DFT results

chalcopyrite copper gallium telluride, Sb substituting for Cu (Sb_Cu), 1 in 8 by LDA (remark: doubtful: it includes the strain energy of another functional's geometry) -> energy of substitution 2.92 eV
NpPd2Si2 (I4/mmm), Ge substituting for Si, 1 in 10 by PBEsol (remark: not the ground state) -> energy of substitution 0.44 eV
Hf2ZrAgN (P2/m), C substituting for N (C_N), 1 in 6 by HSE06 -> energy of substitution 1.56 eV
Sr2Cu3O5 (Cmmm), In substituting for Sr (In_Sr), 1 in 8 by r2SCAN -> energy of substitution 3.57 eV
Fe2PtNiN (P4/mmm), Ru substituting for Fe, 1 in 12 by vdW-DF (remark: doubtful: it includes the strain energy of another functional's geometry) -> energy of substitution 1.21 eV
TaCoCuAl (F-43m), Mn substituting for Co (Mn_Co), 1 in 8 by AM05 (remark: doubtful: it includes the strain energy of another functional's geometry) -> energy of substitution 0.82 eV
diniobium carbide (Nb2C) (P-3m1), Ag substituting for Nb (Ag_Nb), 1 in 18 by PBEsol -> energy of substitution 2.89 eV
Al4N3P (P3m1), Ge substituting for P (Ge_P), 1 in 4 by PBEsol -> energy of substitution 1.25 eV
In2PSb (P-1), Ge substituting for P (Ge_P) (6-fold site), 1 in 9 by OFR2 (remark: doubtful: it includes the strain energy of another functional's geometry) -> energy of substitution 0.49 eV
MnB2GeO6 (R-3), Sn substituting for B (Sn_B), 1 in 8 by r²SCAN+rVV10 -> energy of substitution 6.90 eV
tetragonal yttrium disilicide, Pt substituting for Si (Pt_Si), 1 in 20 by rev-vdW-DF2 (remark: doubtful: it includes the strain energy of another functional's geometry) -> energy of substitution -2.90 eV
SrPtGa (P63/mmc), Cd substituting for Ga (Cd_Ga), 1 in 8 by r²SCAN-L (remark: doubtful: it includes the strain energy of another functional's geometry) -> energy of substitution 0.62 eV
Al6Ge5 (R-3c), Sb substituting for Ge (6-fold site), 1 in 30 by PBEsol (remark: doubtful) -> energy of substitution 0.58 eV
BaAg2Zn2 (I4/mmm), Li substituting for Zn (Li_Zn), 1 in 10 by r2SCAN -> energy of substitution 0.08 eV
Rh (Fm-3m), Si substituting for Rh, 1 in 27 by r2SCAN -> energy of substitution -1.41 eV
K2NiF4-type Sr2VO4, Pt substituting for vanadium (Pt_V), 1 in 5 by PBEsol -> energy of substitution 6.29 eV
AgZn7Ga4 (P-3m1), Li substituting for Ag (Li_Ag), 1 in 4 by r2SCAN -> energy of substitution -0.43 eV
Nb3Te4 (P63/m), Sn substituting for Nb (Sn_Nb), 1 in 12 by r2SCAN -> energy of substitution 2.26 eV
pyrite-type SiN2, Au substituting for Si (Au_Si), 1 in 8 by vdW-DF2 -> energy of substitution 7.36 eV
CrB-type zirconium monosilicide, Ge substituting for Si (Ge_Si), 1 in 12 by SevenNet-0 (machine-learned potential) -> energy of substitution 0.29 eV
In7PAsSb5 (P1), Se substituting for Sb (Se_Sb) (site 4 of 5), 1 in 10 by SevenNet-0 (machine-learned potential) -> energy of substitution -0.79 eV
Cs5Hg19 (I4/m), In substituting for Hg (In_Hg) (4-fold site), 1 in 19 by r2SCAN -> energy of substitution 0.41 eV
TaWS2Se2 (R3m), Te substituting for Se (Te_Se) (next to 3 W), 1 in 8 by PET-MAD-S 1.6 (machine-learned potential) (remark: doubtful: it includes the strain energy of another functional's geometry) -> energy of substitution 0.89 eV
Ga2Se2Te (I41md), Cl substituting for Se (Cl_Se), 1 in 12 by revTPSS (remark: doubtful: it includes the strain energy of another functional's geometry) -> energy of substitution 0.81 eV